Simulation summary

HSE06 gives Zr2PbSiO8 [I-4] a computed lowest direct bandgap of 3.573 eV. PBEsol predicts that Ca3PCl3 [Pm-3m] (+2.4% shear strain between [110] and [001]) (remark: without LO-TO splitting) has a maximum zone-center phonon frequency (no LO-TO splitting) of 278 cm^-1.